First-principles data

Crystal  Symmetry  Functional  ε<sub>s</sub>
Cr<sub>2</sub>Mg<sub>3</sub>O<sub>8</sub>  C222<sub>1</sub>, orthorhombic  r2SCAN+U and HSE06  11.4